Q: What does PET-MAD-S 1.6+D3(BJ) (machine-learned potential) give for Cd4HgS2Se3 in R3m (remark: without LO-TO splitting)?
A: The highest phonon wavenumber at q = 0 (without LO–TO splitting) is 286 cm^-1.

Task: estimate the DFT (PBEsol) result for Hf2PdNi3Al2 in P3m1 (remark: without LO-TO splitting).
Answer: highest phonon wavenumber at q = 0 (without LO–TO splitting) 355 cm^-1

Q: What does DFT (PBEsol) give for Zr5C4N in Immm (remark: without LO-TO splitting)?
A: The highest phonon wavenumber at q = 0 (without LO–TO splitting) is 615 cm^-1.

Q: What does DFT (PBEsol) give for trirutile-type nickel antimonate (remark: without LO-TO splitting)?
A: The highest phonon wavenumber at q = 0 (without LO–TO splitting) is 741 cm^-1.

Q: What does DFT (PBEsol) give for YZrCu2Ga2 in P-6m2 (remark: without LO-TO splitting)?
A: The highest phonon wavenumber at q = 0 (without LO–TO splitting) is 237 cm^-1.

Q: What does PET-OMAD-S (machine-learned potential) give for Y3Au2Zn in P4/mmm (remark: without LO-TO splitting)?
A: The highest phonon wavenumber at q = 0 (without LO–TO splitting) is 162 cm^-1.

Task: estimate the DFT (PBEsol) result for Tl2S2Te in Cmc21 (remark: without LO-TO splitting).
Answer: highest phonon wavenumber at q = 0 (without LO–TO splitting) 286 cm^-1

Q: What does DFT (PBEsol) give for Ti3Ni3GeSi2 in P-62m (remark: without LO-TO splitting)?
A: The highest phonon wavenumber at q = 0 (without LO–TO splitting) is 425 cm^-1.

Task: estimate the rVV10 result for ZrVTe4 in P2/m (remark: without LO-TO splitting).
Answer: highest phonon wavenumber at q = 0 (without LO–TO splitting) 222 cm^-1

Task: estimate the DFT (PBEsol) result for MnPt2Ni9 in P-3m1 (remark: without LO-TO splitting).
Answer: highest phonon wavenumber at q = 0 (without LO–TO splitting) 286 cm^-1

Q: What does DFT (PBEsol) give for K3LaBr6 in R-3 (remark: without LO-TO splitting)?
A: The highest phonon wavenumber at q = 0 (without LO–TO splitting) is 162 cm^-1.

Q: What does MACE-MPA-0 (machine-learned potential) give for Ga3AlBAs5 in Cm (remark: without LO-TO splitting)?
A: The highest phonon wavenumber at q = 0 (without LO–TO splitting) is 424 cm^-1.

Task: estimate the PET-OMat-S (machine-learned potential) result for Fe5Co3PtNi in P4mm (remark: without LO-TO splitting).
Answer: highest phonon wavenumber at q = 0 (without LO–TO splitting) 268 cm^-1

Task: estimate the DFT (PBEsol) result for SrCu2SiS4 in I-42m (remark: without LO-TO splitting).
Answer: highest phonon wavenumber at q = 0 (without LO–TO splitting) 515 cm^-1

Task: estimate the r2SCAN meta-GGA result for MnFe4PtNi4 in P4mm (remark: doubtful; without LO-TO splitting).
Answer: highest phonon wavenumber at q = 0 (without LO–TO splitting) 291 cm^-1

Task: estimate the DFT (PBEsol) result for Mg5Rh4In in P4/mmm (remark: without LO-TO splitting).
Answer: highest phonon wavenumber at q = 0 (without LO–TO splitting) 337 cm^-1

Task: estimate the PET-OMat-S (machine-learned potential) result for Ag2SnTe3 in Fdd2 (remark: without LO-TO splitting).
Answer: highest phonon wavenumber at q = 0 (without LO–TO splitting) 177 cm^-1

Task: estimate the MACE-MPA-0 (machine-learned potential) result for Ag5Sn in Cmmm (remark: without LO-TO splitting).
Answer: highest phonon wavenumber at q = 0 (without LO–TO splitting) 129 cm^-1

Task: estimate the MACE-MPA-0 (machine-learned potential) result for TiIr4Al5 in P4/mmm (remark: without LO-TO splitting).
Answer: highest phonon wavenumber at q = 0 (without LO–TO splitting) 383 cm^-1

Task: estimate the SevenNet-l3i5 (machine-learned potential) result for CsNaHgTe2 in I-4m2 (remark: without LO-TO splitting).
Answer: highest phonon wavenumber at q = 0 (without LO–TO splitting) 169 cm^-1

Task: estimate the PET-OMat-S (machine-learned potential) result for InGa4AsSb4 in R3m (remark: without LO-TO splitting).
Answer: highest phonon wavenumber at q = 0 (without LO–TO splitting) 232 cm^-1

Task: estimate the SevenNet-l3i5 (machine-learned potential) result for Sc2SbS in R-3m (remark: without LO-TO splitting).
Answer: highest phonon wavenumber at q = 0 (without LO–TO splitting) 315 cm^-1

Task: estimate the MACE-MPA-0 (machine-learned potential) result for Ag4ZnIn2 in C2/m (remark: without LO-TO splitting).
Answer: highest phonon wavenumber at q = 0 (without LO–TO splitting) 175 cm^-1

Q: What does PET-OMat-S (machine-learned potential) give for GeSi3C3Sn in Amm2 (remark: without LO-TO splitting)?
A: The highest phonon wavenumber at q = 0 (without LO–TO splitting) is 755 cm^-1.

Q: What does MACE-MPA-0 (machine-learned potential) give for Y3ScIn4 in P4/mmm (remark: without LO-TO splitting)?
A: The highest phonon wavenumber at q = 0 (without LO–TO splitting) is 161 cm^-1.

Task: estimate the DFT (PBEsol) result for SrMnRhGe2 in I-4m2 (remark: without LO-TO splitting).
Answer: highest phonon wavenumber at q = 0 (without LO–TO splitting) 261 cm^-1

Q: What does DFT (PBEsol) give for CaAs2 in Pnma (remark: without LO-TO splitting)?
A: The highest phonon wavenumber at q = 0 (without LO–TO splitting) is 233 cm^-1.

Task: estimate the PET-OMat-S (machine-learned potential) result for CrMoCN in P-3m1 (remark: without LO-TO splitting).
Answer: highest phonon wavenumber at q = 0 (without LO–TO splitting) 756 cm^-1

Task: estimate the DFT (PBEsol) result for Be2Zn3SSe4 in I-4m2 (remark: without LO-TO splitting).
Answer: highest phonon wavenumber at q = 0 (without LO–TO splitting) 541 cm^-1

Task: estimate the PET-MAD-S 1.6 (machine-learned potential) result for PdCuSn in I4/mmm (remark: without LO-TO splitting).
Answer: highest phonon wavenumber at q = 0 (without LO–TO splitting) 200 cm^-1

Q: What does PET-OMat-S (machine-learned potential) give for TiVMo2N4 in P-6m2 (remark: without LO-TO splitting)?
A: The highest phonon wavenumber at q = 0 (without LO–TO splitting) is 642 cm^-1.

Q: What does DFT (PBEsol) give for Mg3Ge2 in P43212 (remark: without LO-TO splitting)?
A: The highest phonon wavenumber at q = 0 (without LO–TO splitting) is 282 cm^-1.